monoclinic In3YCl6 (space group P21, No. 4), gap: G0W0, wavelength: 589, thickness: 500
functional: r2SCAN+rVV10 with independent particles and G0W0's gap, where absorption reaches 1 per μm
absorption onset (α = 1 μm⁻¹): 4.73 eV

triclinic AlBi2Te2Br5 (space group P-1, No. 2), gap: HSE06, wavelength: 589, thickness: 500
functional: r2SCAN+D4 with independent particles and HSE06's gap, where absorption reaches 1 per μm
remark: by direct transitions alone, 0.57 eV above the indirect gap
absorption onset (α = 1 μm⁻¹): 2.04 eV

monoclinic PdGeF8 (space group C2, No. 5), gap: HSE06, wavelength: 589, thickness: 500
functional: r2SCAN with independent particles and HSE06's gap, where absorption reaches 1 per μm
remark: by direct transitions alone, 0.43 eV above the indirect gap
absorption onset (α = 1 μm⁻¹): 3.14 eV

Sr3MnNb2O9 (space group P321), gap: HSE06, wavelength: 589, thickness: 500
functional: r2SCAN+U with independent particles and HSE06's gap, where absorption reaches 1 per μm
remark: by direct transitions alone, 0.35 eV above the indirect gap
absorption onset (α = 1 μm⁻¹): 3.09 eV

2H-WS2, gap: HSE06, wavelength: 589, thickness: 500
functional: r2SCAN+D4 with independent particles and HSE06's gap, where absorption reaches 1 per μm
remark: by direct transitions alone, 0.64 eV above the indirect gap
absorption onset (α = 1 μm⁻¹): 2.24 eV

hexagonal ZnRbP (space group P63/mmc, No. 194), gap: HSE06, wavelength: 589, thickness: 500
functional: r2SCAN with independent particles and HSE06's gap, where absorption reaches 1 per μm
absorption onset (α = 1 μm⁻¹): 1.49 eV

tetragonal Cs2SiH2Br4 (space group I4/mmm, No. 139), gap: G0W0, wavelength: 589, thickness: 500
functional: r2SCAN+rVV10 with independent particles and G0W0's gap, where absorption reaches 1 per μm
remark: by direct transitions alone, 0.64 eV above the indirect gap
absorption onset (α = 1 μm⁻¹): 7.04 eV

RbBF4 (space group I41/amd), gap: HSE06, wavelength: 280, thickness: 500
functional: r2SCAN with independent particles and HSE06's gap, where absorption reaches 1 per μm
absorption onset (α = 1 μm⁻¹): 11.03 eV

cubic LaCs2IO6 (space group Fm-3m, No. 225), gap: HSE06, wavelength: 589, thickness: 500
functional: r2SCAN+rVV10 with independent particles and HSE06's gap, where absorption reaches 1 per μm
remark: by direct transitions alone, 0.59 eV above the indirect gap
absorption onset (α = 1 μm⁻¹): 4.60 eV

tetragonal In2MgTe4 (space group I-4, No. 82), gap: HSE06, wavelength: 589, thickness: 500
functional: r2SCAN+rVV10 with independent particles and HSE06's gap, where absorption reaches 1 per μm
absorption onset (α = 1 μm⁻¹): 2.06 eV

triclinic Ti2NaO4 (space group P1, No. 1), gap: HSE06, wavelength: 589, thickness: 500
functional: r2SCAN+U with independent particles and HSE06's gap, where absorption reaches 1 per μm
remark: by direct transitions alone, 0.12 eV above the indirect gap
absorption onset (α = 1 μm⁻¹): 1.55 eV

tetragonal InPb2Br5 (space group I4/mcm, No. 140), gap: HSE06, wavelength: 589, thickness: 500
functional: r2SCAN+rVV10 with independent particles and HSE06's gap, where absorption reaches 1 per μm
remark: by direct transitions alone, 0.12 eV above the indirect gap
absorption onset (α = 1 μm⁻¹): 3.40 eV